We ran DFT (r2SCAN) on Au3GaSn (C2/m) and found that its distance between the nearest gold and gallium atoms is 2.56 Å and its distance between the nearest gold and tin atoms is 2.80 Å.
When PdIn3 (Pnma) is calculated with DFT (r2SCAN), the distance between the nearest palladium and indium atoms is 2.78 Å.
We ran DFT (r2SCAN) on Cu6Au3Ge (P2_1/m) and found that its distance between the nearest copper and germanium atoms is 2.52 Å, its shortest Cu–Cu bond length is 2.53 Å and its distance between the nearest copper and gold atoms is 2.61 Å.
When Sm2DyErN4 (P2/m) is calculated with DFT (r2SCAN), the distance between the nearest erbium and nitrogen atoms is 2.44 Å, the distance between the nearest dysprosium and nitrogen atoms is 2.45 Å and the distance between the nearest samarium and nitrogen atoms is 2.50 Å.
We ran DFT (r2SCAN) on HfTi2Ir2In3 (Amm2) and found that its distance between the nearest titanium and iridium atoms is 2.68 Å, its distance between the nearest hafnium and iridium atoms is 2.75 Å and its distance between the nearest iridium and indium atoms is 2.83 Å.
We ran DFT (r2SCAN) on V7C3 (Pnma) and found that its distance between the nearest vanadium and carbon atoms is 2.09 Å.
When ScMnGa4 (Pmma) is calculated with DFT (r2SCAN), the distance between the nearest manganese and gallium atoms is 2.56 Å, the shortest Ga–Ga bond length is 2.62 Å and the distance between the nearest scandium and gallium atoms is 2.83 Å.
We ran r²SCAN+rVV10 on LuScO2I2 (C2/m) and found that its distance between the nearest scandium and oxygen atoms is 2.07 Å, its distance between the nearest lutetium and oxygen atoms is 2.20 Å, its distance between the nearest scandium and iodine atoms is 2.89 Å and its distance between the nearest lutetium and iodine atoms is 3.00 Å.